crystal & case & theory & remark & result \\
\hline
gaseous Co(EtCp)F⁺ & triplet, cation of: (ethylcyclopentadienyl)fluorocobalt & B2GP-PLYP-D3(BJ)//ωB97X-D3(BJ) & a ground state's spin is unsure & electronic energy of the singlet relative to the triplet 0.56 eV; electronic energy of the quintet relative to the triplet 0.28 eV \\
gaseous WCl5(thf)⁻ & triplet, anion of: pentachloro(tetrahydrofuran)tungsten & ωB97M-V//ωB97X-D3(BJ) & the singlet is spin-contaminated, so the true gap is probably about twice this & electronic energy of the singlet relative to the triplet 0.33 eV \\